Relaxed structures from a DFT study of these cases:
- dicobalt hexacarbonyl tert-butylacetylene adsorbed on a full inhibitor layer of (dimethylamino)trimethylsilane (bound by SiMe3(NMe2) → SiC5H14N* + ½ H2; 1.9 per nm²) on bare Ru(0001)
- the reaction CCTBA → Co2(CO)5(C6H10)* + CO* (CCTBA = dicobalt hexacarbonyl tert-butylacetylene) at a full inhibitor layer of (dimethylamino)trimethylsilane (bound by SiMe3(NMe2) → SiC5H14N* + ½ H2; 1.9 per nm²) on bare Ru(0001)
- the reaction CCTBA → CCTBA* (between the inhibitors; CCTBA = dicobalt hexacarbonyl tert-butylacetylene) at a full inhibitor layer of (dimethylamino)trimethylsilane (bound by SiMe3(NMe2) → SiC5H14N* + ½ H2; 1.9 per nm²) on bare Ru(0001)
- the reaction CCTBA → C12H9Co2O6* + H* (by C-H scission; CCTBA = dicobalt hexacarbonyl tert-butylacetylene) at a full inhibitor layer of (dimethylamino)trimethylsilane (bound by SiMe3(NMe2) → SiC5H14N* + ½ H2; 1.9 per nm²) on bare Ru(0001)
- dicobalt hexacarbonyl tert-butylacetylene adsorbed on a full inhibitor layer of (dimethylamino)trimethylsilane (bound by SiMe3(NMe2) → SiC5H14N* + ½ H2; 1.9 per nm²), less one molecule per cell, on bare Ru(0001)
- the reaction CCTBA → C12H9Co2O6* + H* (by C-H scission; CCTBA = dicobalt hexacarbonyl tert-butylacetylene) at a full inhibitor layer of (dimethylamino)trimethylsilane (bound by SiMe3(NMe2) → SiC5H14N* + ½ H2; 1.9 per nm²), less one molecule per cell, on bare Ru(0001)

They can include metastable forms and reference structures, such as a clean host or a free molecule. Learned potentials proposed many of the starting structures, and made any amorphous part.

A slab (C22Co2H38N2O6Ru100Si2), relaxed in r2SCAN+rVV10 with the first 50 atoms held:
172
Lattice="13.485 0 0 -6.7425 11.6784 0 0 0 27.5" pbc="T T F"
Ru 0 1.557 6
Ru 2.697 1.557 6
Ru 5.394 1.557 6
Ru 8.091 1.557 6
Ru 10.788 1.557 6
Ru -1.349 3.893 6
Ru 1.348 3.893 6
Ru 4.045 3.893 6
Ru 6.742 3.893 6
Ru 9.439 3.893 6
Ru -2.697 6.229 6
Ru 0 6.229 6
Ru 2.697 6.229 6
Ru 5.394 6.229 6
Ru 8.091 6.229 6
Ru -4.046 8.564 6
Ru -1.349 8.564 6
Ru 1.348 8.564 6
Ru 4.045 8.564 6
Ru 6.742 8.564 6
Ru -5.394 10.9 6
Ru -2.697 10.9 6
Ru 0 10.9 6
Ru 2.697 10.9 6
Ru 5.394 10.9 6
Ru 1.348 0.779 8.126
Ru 4.045 0.779 8.126
Ru 6.742 0.779 8.126
Ru 9.439 0.779 8.126
Ru 12.136 0.779 8.126
Ru 0 3.114 8.126
Ru 2.697 3.114 8.126
Ru 5.394 3.114 8.126
Ru 8.091 3.114 8.126
Ru 10.788 3.114 8.126
Ru -1.349 5.45 8.126
Ru 1.348 5.45 8.126
Ru 4.045 5.45 8.126
Ru 6.742 5.45 8.126
Ru 9.439 5.45 8.126
Ru -2.697 7.786 8.126
Ru 0 7.786 8.126
Ru 2.697 7.786 8.126
Ru 5.394 7.786 8.126
Ru 8.091 7.786 8.126
Ru -4.046 10.121 8.126
Ru -1.349 10.121 8.126
Ru 1.348 10.121 8.126
Ru 4.045 10.121 8.126
Ru 6.742 10.121 8.126
Ru 0.007 1.576 10.25
Ru 2.697 1.566 10.218
Ru 5.398 1.559 10.238
Ru 4.045 3.898 10.249
Ru 6.75 3.886 10.209
Ru 9.42 3.891 10.246
Ru -2.707 6.241 10.247
Ru 5.383 6.235 10.226
Ru -1.36 8.546 10.238
Ru -4.036 8.553 10.215
Ru 4.039 8.571 10.221
Ru -5.382 10.901 10.244
Ru -2.685 10.885 10.243
Ru 0.009 10.878 10.248
Ru 2.689 10.897 10.243
Ru 5.38 10.894 10.246
Ru 8.09 1.566 10.26
Ru 10.79 1.559 10.253
Ru -1.334 3.887 10.296
Ru 1.339 3.886 10.259
Ru 0.005 6.228 10.253
Ru 2.693 6.234 10.252
Ru 8.097 6.226 10.256
Ru 1.342 8.572 10.265
Ru 6.728 8.557 10.255
Ru 4.027 0.771 12.248
Ru 1.308 0.767 12.296
Ru 6.713 0.752 12.275
Ru 9.468 0.753 12.276
Ru 12.163 0.756 12.299
Ru 2.689 3.125 12.268
Ru 5.324 3.084 12.309
Ru 10.808 3.063 12.305
Ru -1.285 5.461 12.315
Ru 1.379 5.466 12.286
Ru 3.987 5.474 12.281
Ru 0.029 7.794 12.292
Ru 2.702 7.759 12.287
Ru 4.042 10.097 12.282
Ru -4.028 10.162 12.313
Ru -1.313 10.165 12.315
Ru 6.742 10.168 12.295
Ru 0.045 3.118 12.423
Ru 8.039 3.086 12.441
Ru 6.68 5.452 12.398
Ru 5.43 7.739 12.445
Ru 8.064 7.807 12.41
Ru 1.41 10.122 12.396
Ru 9.452 5.432 12.475
Ru -2.7 7.821 12.467
H 5.296 9.278 13.382
C 9.398 3.808 13.817
C 6.814 6.945 13.778
C 6.46 3.883 13.932
C -2.674 6.248 13.855
C -4.168 8.748 13.931
C 0.158 0.181 14.011
C -1.063 11.351 14.093
H 12.575 0.533 14.238
H 6.293 0.639 14.187
O 10.315 3.174 14.392
O -1.673 5.75 14.419
H 6.94 10.819 14.412
H 9.931 0.12 14.493
O 5.502 3.275 14.452
Co 7.91 4.768 14.542
O -4.111 9.884 14.455
H -2.02 11.656 14.534
Co 9.217 7.047 14.566
H 8.314 0.847 14.743
H 2.348 3.853 14.718
H -0.048 7.846 14.684
N 1.612 10.386 14.679
H 3.459 1.737 14.766
N 0.422 2.947 14.897
H 0.991 4.98 14.931
C 8.962 0.013 15.019
C 7.294 6.601 15.049
H 2.151 8.348 14.971
H 3.502 9.487 14.967
C 1.394 4.004 15.233
H 4.6 7.117 15.232
Si 1.018 1.282 15.282
H -1.592 8.351 15.346
C 2.467 9.342 15.29
Si -0.096 10.283 15.282
C -0.517 8.486 15.447
H -1.256 4.11 15.464
H 6.229 9.013 15.509
C 2.855 1.291 15.557
H 11.992 2.376 15.61
H 3.163 0.253 15.706
C -0.776 3.181 15.742
H 4.949 5.526 15.922
H 9.175 0.087 16.093
C 8.095 3.994 16.084
C 5.034 6.602 16.093
C -3.692 7.284 16.178
H 1.587 4.038 16.316
C 6.507 7.007 16.299
H -0.215 8.094 16.424
C 6.584 8.538 16.427
H 2.434 9.402 16.387
H 3.065 1.834 16.485
H 7.609 8.869 16.61
H -0.483 3.226 16.798
C 0.361 0.682 16.937
H 6.716 0.462 16.963
H 12.764 0.55 16.962
O 8.251 3.318 17.003
H 4.457 6.857 16.987
C -0.186 11.06 16.983
H -5.923 11.383 17.123
O -3.248 7.5 17.218
H 5.957 8.874 17.258
H -1.186 10.882 17.389
H 6.692 5.317 17.649
C 6.987 6.364 17.598
H 8.066 6.424 17.727
H 0.527 10.618 17.684
H 0.646 1.337 17.764
H 6.522 6.875 18.445

A slab (C27Co2H52N3O6Ru100Si3), relaxed in r2SCAN+rVV10 with the first 50 atoms held:
193
Lattice="13.485 0 0 -6.7425 11.6784 0 0 0 30" pbc="T T F"
Ru 0 1.557 6
Ru 2.697 1.557 6
Ru 5.394 1.557 6
Ru 8.091 1.557 6
Ru 10.788 1.557 6
Ru -1.349 3.893 6
Ru 1.348 3.893 6
Ru 4.045 3.893 6
Ru 6.742 3.893 6
Ru 9.439 3.893 6
Ru -2.697 6.229 6
Ru 0 6.229 6
Ru 2.697 6.229 6
Ru 5.394 6.229 6
Ru 8.091 6.229 6
Ru -4.046 8.564 6
Ru -1.349 8.564 6
Ru 1.348 8.564 6
Ru 4.045 8.564 6
Ru 6.742 8.564 6
Ru -5.394 10.9 6
Ru -2.697 10.9 6
Ru 0 10.9 6
Ru 2.697 10.9 6
Ru 5.394 10.9 6
Ru 1.348 0.779 8.126
Ru 4.045 0.779 8.126
Ru 6.742 0.779 8.126
Ru 9.439 0.779 8.126
Ru 12.136 0.779 8.126
Ru 0 3.114 8.126
Ru 2.697 3.114 8.126
Ru 5.394 3.114 8.126
Ru 8.091 3.114 8.126
Ru 10.788 3.114 8.126
Ru -1.349 5.45 8.126
Ru 1.348 5.45 8.126
Ru 4.045 5.45 8.126
Ru 6.742 5.45 8.126
Ru 9.439 5.45 8.126
Ru -2.697 7.786 8.126
Ru 0 7.786 8.126
Ru 2.697 7.786 8.126
Ru 5.394 7.786 8.126
Ru 8.091 7.786 8.126
Ru -4.046 10.121 8.126
Ru -1.349 10.121 8.126
Ru 1.348 10.121 8.126
Ru 4.045 10.121 8.126
Ru 6.742 10.121 8.126
Ru 2.693 1.566 10.238
Ru 5.396 1.57 10.243
Ru 8.097 1.558 10.249
Ru 4.046 3.893 10.249
Ru 9.441 3.888 10.249
Ru -2.686 6.221 10.245
Ru 8.078 6.229 10.249
Ru -1.338 8.56 10.238
Ru 6.734 8.56 10.241
Ru 0.007 10.887 10.249
Ru 5.384 10.896 10.248
Ru 0.008 1.567 10.254
Ru 10.784 1.559 10.255
Ru -1.338 3.887 10.254
Ru 1.348 3.886 10.261
Ru 6.741 3.902 10.254
Ru 0 6.228 10.251
Ru 2.698 6.228 10.259
Ru 5.403 6.232 10.262
Ru -4.057 8.569 10.253
Ru 1.343 8.569 10.261
Ru 4.044 8.567 10.252
Ru -5.383 10.909 10.254
Ru -2.697 10.885 10.251
Ru 2.689 10.893 10.256
Ru 12.133 0.75 12.302
Ru 1.305 0.756 12.341
Ru 4.041 0.767 12.298
Ru 6.719 0.801 12.292
Ru 9.449 0.803 12.294
Ru 2.721 3.119 12.293
Ru 5.359 3.131 12.284
Ru 8.113 3.092 12.292
Ru 10.763 3.107 12.292
Ru 4.029 5.446 12.296
Ru -1.316 5.467 12.286
Ru 1.358 5.472 12.295
Ru 9.474 5.456 12.291
Ru -2.696 7.797 12.301
Ru -0.005 7.762 12.294
Ru 2.713 7.77 12.295
Ru 5.373 7.803 12.296
Ru 8.138 7.759 12.335
Ru -4.049 10.119 12.299
Ru 4.049 10.089 12.289
Ru 6.757 10.11 12.301
Ru -1.35 10.168 12.334
Ru 0.009 3.151 12.411
Ru 6.714 5.433 12.409
Ru 1.374 10.097 12.411
C 9.22 6.924 14.027
C -1.191 11.539 14.013
C 0.054 0.268 14.061
H 6.324 0.728 14.14
H 9.597 5.826 14.147
H 12.403 0.495 14.175
H 4.634 0.32 14.444
H -3.421 7.494 14.473
H 6.865 10.929 14.501
N 0.019 3.149 14.733
N 6.777 5.402 14.724
N 1.31 10.141 14.733
H 8.63 0.509 14.825
H 6.647 3.298 14.802
H 8.307 3.922 14.821
H -1.702 4.364 14.814
H 3.226 11.022 14.845
H 3.067 2.053 14.896
H 11.445 2.625 14.863
H 0.487 5.201 14.92
H 1.232 8.027 14.935
H 6.115 8.558 14.883
H 1.896 4.131 14.95
H 4.796 4.708 14.961
H 4.952 6.47 14.97
H -1.155 8.055 14.987
H 2.858 8.725 14.985
C -1.357 3.405 15.216
C 7.291 4.094 15.193
C 2.212 11.214 15.211
Si 0.638 1.532 15.307
C 0.863 4.236 15.283
C 5.419 5.542 15.303
Si 7.842 6.772 15.277
C 1.818 8.871 15.3
Si -0.402 10.433 15.292
C 2.461 1.61 15.691
C 6.803 8.258 15.68
C -1.253 8.838 15.742
H 2.808 0.581 15.835
H -2.321 9.058 15.852
H 7.465 9.106 15.883
H -1.392 3.449 16.312
H 7.291 4.04 16.29
H 2.239 11.254 16.307
H 0.833 4.241 16.382
H 5.46 5.517 16.399
H 1.787 8.892 16.4
H 2.634 2.158 16.623
H 6.231 8.061 16.59
H 6.794 0.759 16.738
H -0.887 8.467 16.705
H 9.352 5.444 16.784
H 12.224 1.04 16.884
C 8.652 6.274 16.9
C -0.342 11.429 16.885
C -0.18 1.166 16.958
O 4.625 10.208 17.132
H 0.228 0.229 17.349
H 9.22 7.133 17.271
H -1.368 11.53 17.254
O 2.972 5.826 17.411
H 0.029 1.945 17.698
H 7.929 6.006 17.674
H 0.235 10.944 17.676
C 4.21 9.425 17.858
C 3.233 6.754 18.03
O 7.623 9.248 18.765
O 5.767 4.828 18.999
Co 3.547 8.222 18.983
C 1.873 8.702 19.171
C 6.85 8.567 19.266
O 0.761 8.957 19.289
C 5.744 5.895 19.418
H 4.815 11.386 19.645
Co 5.68 7.529 20.111
H 2.505 10.931 20.58
H 6.248 10.895 20.558
C 5.209 11.214 20.648
C 4.333 8.858 20.689
C 3.859 7.615 20.814
H 11.936 0.487 21.184
C 4.376 10.178 21.401
H 3.297 6.977 21.478
C 6.545 7.21 21.603
C 2.938 10.696 21.554
H 2.302 9.958 22.047
H 2.938 11.608 22.154
O 7.111 6.968 22.569
H 6.019 9.625 22.722
C 4.981 9.953 22.795
H 4.419 9.2 23.351
H 4.96 10.887 23.36
